First-principles data

| Compound | Space group | Case | Method | Remark | Energy of cleavage [J m⁻²] |
|---|---|---|---|---|---|
| InTaS2Se2 | Pm | sheet, 2 layers | PBE+D3(BJ) | - | 0.4 |
| ZrNCl | R-3m | sheet, 1 layer | PBE+D3(BJ) | - | 0.3 |
| 3R-NbS₂ | R3m | ultrathin sheet, 2 layers thick | PBE+D3(BJ) | - | 0.6 |
| rhombohedral B₂CSe | R3m | ultrathin sheet, layer number N = 1 | rev-vdW-DF2 | - | 0.4 |
| triclinic As₂S₃ | P1̄ | ultrathin sheet, layer number N = 1 | r²SCAN+D3(BJ) | doubtful: it includes the strain energy of another functional's geometry | 0.3 |
| monoclinic MoSSe | Pm | ultrathin sheet, 2 layers thick | PBE+D3(BJ) | - | 0.6 |
| MoSeTe | P-3m1 | sheet, 4 layers | MACE-MPA-0+D3(BJ) (machine-learned potential) | - | 0.6 |
| CrMn2O6 | Cmce | sheet, 1 layer | MACE-MPA-0+D3(BJ) (machine-learned potential) | - | 0.2 |
| rhombohedral GeCr₂SiTe₆ | R3 | ultrathin sheet, layer number N = 1 | LDA | - | 0.2 |
| rhombohedral BiSbSe₂Te | R3m | ultrathin sheet, 2 layers thick | RPBE+D3 | - | 0.3 |
| trigonal HfSeTe | P3m1 | ultrathin sheet, 3 layers thick | PBE+D3(BJ) | - | 0.5 |
| monoclinic ReWS₄ | Pm | ultrathin sheet, 2 layers thick | PBE+D3(BJ) | - | 0.6 |
| monoclinic In₂Ga₂SSe₃ | Cm | ultrathin sheet, layer number N = 1 | r²SCAN+D3(BJ) | - | 0.3 |
| rhombohedral GeCrTe₃ | R3̄ | ultrathin sheet, 2 layers thick | PET-OMat-S+D3(BJ) (machine-learned potential) | - | 0.4 |
| InGa5Te6 | Cm | sheet, 2 layers | r²SCAN+D3(BJ) | - | 0.3 |
| trigonal SnPt₂S₆ | P3̄1m | ultrathin sheet, 2 layers thick | r²SCAN+D3(BJ) | - | 0.3 |